4H-SiC (space group P63mc), Ca on Si's site, on the quasi-cubic site of Si, net spin 1 μB at charge +1 and 2 μB at charge 0
functional: r²SCAN
remark: the spin is unsure; may be a broken-symmetry spin state; such barriers missed their lab check, and real ones can be far lower
classical hole capture barrier at charge 0 from the configuration coordinate diagram: 0.00 eV
Marcus barrier height for hole trapping at the defect with charge 0: 0.00 eV